First-principles data

Task: estimate the r²SCAN result for a neutral Ca-on-Ga antisite in CaV2Ga4 in I4/mmm (28-atom cell).
Answer: mean outward shift of the defect site's first shell of neighbours 0.112 Å and largest shift of a host atom 0.142 Å

Q: What does SOGGA give for a slab cut parallel to the (10-10) plane of SnIn2Rh2 (with a thickness of about 8 Å, orientation given in the ordered crystal's own axes)?
A: The work function is 4.44 eV.

Task: estimate the PET-OMat-S (machine-learned potential) result for a neutral Nb-on-Al antisite defect (Nb(Al)) in monoclinic NbAlO4 in No. 15 (24-site supercell, all Δμ = 0 relative to the elemental phases).
Answer: formation energy 2.85 eV

Task: estimate the HISS result for triclinic CrSr2BaF8(110) in No. 2 (3.5-Å-thick slab).
Answer: theoretical band gap 5.77 eV

Task: estimate the HSE06 result for a substitutional Si impurity at the Sn site (Si(Sn)) in triclinic SnGe6 in No. 2 (substitution level 1/4) (remark: doubtful: it includes the strain energy of another functional's geometry).
Answer: substitution energy -0.17 eV

Q: What does PBEsol+SOC give for monteponite (CdO)?
A: The density of states within about 0.2 eV of the Fermi level is 0.247 states/eV per atom and the mean Fermi velocity is 2.265 10⁵ m/s.

Q: What does r²SCAN give for a substitutional Y impurity at the Pd site (Y(Pd)) in cubic InPd in No. 221 (substitution level 1/16)?
A: The density of states within about 0.4 eV of the Fermi level is 0.396 states/eV per atom.

Task: estimate the r²SCAN result for Cd substituting for Cu in 3R beta-CuCNS in R3m (25% Cd) (remark: doubtful).
Answer: net spin moment of the cell 0.440 μB and largest spin moment on one atom 0.076 μB

Q: What does GGA-PBEsol give for monoclinic Pb2Cd2PAs3 in No. 5?
A: The formation energy is 0.09 eV/atom.

Task: estimate the MACE-MPA-0 (machine-learned potential) result for tetragonal NiPdP(100) in No. 129 (10.7-Å-thick slab).
Answer: surface energy 0.91 J/m2

Task: estimate the PBE0 result for monoclinic AlGa4In3Sb8 in No. 8.
Answer: theoretical widest gap near the Fermi level 0.888 eV and theoretical gap between filled and empty levels 0.888 eV

Q: What does GGA-PBEsol give for a neutral vacancy on the Rh sublattice (V(Rh)) in tetragonal ordered Ta2.5Nb0.5Rh in No. 115 (32-site supercell, all Δμ = 0 relative to the elemental phases)?
A: The formation energy is 5.08 eV.

Q: What does EAM (force field) give for rhombohedral Cu3Ni2Co3 in No. 160?
A: The elastic constant C44 is 57.66 GPa and the Poisson's ratio (Hill average) is 0.304.

Task: estimate the r²SCAN result for monoclinic Al4Co3 in No. 12.
Answer: volume 12.7 Å³/atom

Q: What does optB88-vdW give for the (010) surface of CsHgFCl2 in P21/m (11.2 Å film)?
A: The electron affinity is 3.72 eV.

Q: What does MACE-MPA-0 (machine-learned potential) give for tetragonal RuTaO4 in No. 109?
A: The shear modulus (Hill average) is 84.92 GPa, the Young's modulus (Hill average) is 227.8 GPa, the elastic constant C11 is 467.4 GPa, the elastic constant C12 is 85.56 GPa, the elastic constant C13 is 177.9 GPa and the elastic constant C33 is 338.9 GPa.